Calculations on the P_Si substitutional defect at the (011) twin boundary of MnP-type NiSi (1.51 solute atoms per nm²) with GGA-PBEsol (remark: not checked against measurements) yield a segregation energy from the same sort of site in bulk NiSi (negative if bound) (most stable site) of -0.10 eV.